ωB97M-V//r2SCAN+rVV10 gives the reaction ZrCl* + F* + SiCl4(g) → ZrCl2* + SiFCl3(g) at a top Zr atom (originally bonded to 6 F) on β-ZrF4(100) (1.54 nm² cell) (remark: not checked against measurements) a ΔE$_{rxn}$ for the ligand-uptake step of -0.20 eV.

r2SCAN+rVV10 gives the reaction Al* + F* + H(Me2amd)(g) → Al(Me2amd)* + HF(g) (Me2amd = N,N'-dimethylacetamidinate) at a top Al atom (originally bonded to 3 F and 3 O) on fluorinated α-Al$_2$O$_3$ (0001) surface with an F coverage of 10.2 nm⁻² (rebuilt surface, 1.37 nm² simulation cell) (remark: not checked against measurements; the starting site has a lower form; the surface has many rebuilt forms, and lower ones may exist) a ΔE$_{rxn}$ for the ligand-uptake step of -1.15 eV.

RPBE//r2SCAN+rVV10 gives the reaction AlCl2* + F* + SiCl4(g) → AlCl3* + SiFCl3(g) at a top Al atom (originally bonded to 5 F) on amorphous AlF3 (1.39 nm² cell) (remark: not checked against measurements; a state may be metastable; one site of one small amorphous model) a ΔE$_{rxn}$ for the ligand-uptake step of 0.52 eV.

r2SCAN+rVV10 predicts that the reaction Mg* + Cl* + HCOOH(g) → Mg(HCOO)* + HCl(g) at a top Mg atom (originally bonded to 5 Cl) on MgCl$_2$ surface with (10-14) orientation (A = 1.56 nm² per surface cell) (remark: not checked against measurements) has a ΔE$_{rxn}$ for the ligand-uptake step of -0.17 eV.

HSE06-D3(BJ)//r2SCAN+rVV10 gives the reaction Sn(hfac)2* + F* + Hhfac(g) → Sn(hfac)3* + HF(g) at a top Sn atom (originally bonded to 6 F) on SnF4(001) (1.65 nm² cell) (remark: not checked against measurements; a state may be metastable; crowded by its periodic images) a ΔE$_{rxn}$ for the ligand-uptake step of 1.03 eV.

HSE06-D3(BJ)//r2SCAN+rVV10 predicts that the reaction Zn* + F* + Htfac(g) → Zn(tfac)* + HF(g) (tfac = trifluoroacetylacetonate) at a top Zn atom (originally bonded to 4 F and 1 O) on fluorinated ZnO(10-10) in the wurtzite structure, 11.9×10¹⁴ F/cm² (A = 1.34 nm² per surface cell) (remark: not checked against measurements; the surface is metastable, as it has a lower form) has a ΔE$_{rxn}$ for the ligand-uptake step of -0.30 eV.

ωB97M-V//r2SCAN+rVV10 gives the reaction Zr(acac)* + F* + Sn(acac)2(g) → Zr(acac)2* + SnF(acac)(g) at a top Zr atom (originally bonded to already come out onto the surface, 6.4 Å from its site, and has 6 F) on fluorinated (-111) surface of monoclinic ZrO$_2$ with 18.0 F atoms per nm² (rebuilt surface, 1.33 nm² simulation cell) (remark: not checked against measurements; crowded by its periodic images; includes a rearrangement of the surface; the surface has many rebuilt forms, and lower ones may exist; the surface is metastable, as it has a lower form) a ΔE$_{rxn}$ for the ligand-uptake step of -0.98 eV.

ωB97M-V//r2SCAN+rVV10 gives the reaction Hf* + F* + HBr(g) → HfBr* + HF(g) at the added Hf atom (originally bonded to 6 F) on HfF$_4$(100) with one added HfF$_4$ unit (A = 1.52 nm² per surface cell) (remark: not checked against measurements) a ΔE$_{rxn}$ for the ligand-uptake step of 0.25 eV.